First-principles data

InAg6Ga in P4/mmm
functional: AM05
DOS within ~0.4 eV of E_F: 0.306 states/eV per atom

Hf3Ti2Se8Te2, Sb substituting for Se (site 1 of 8) in a sheet, 1 in 16
functional: r²SCAN+D3(BJ)
remark: doubtful
E_vac − E_F: 5.41 eV